* Mn dissolved interstitially in low-k organosilicate glass (SiCOH) with two CH3 groups for every three Si, EF at midgap: HSE06 on r2SCAN geometries (remark: not checked against measurements; the glass is a bond-switching model; a higher charge may be more stable; no lower charge was tried) most stable charge state 2 e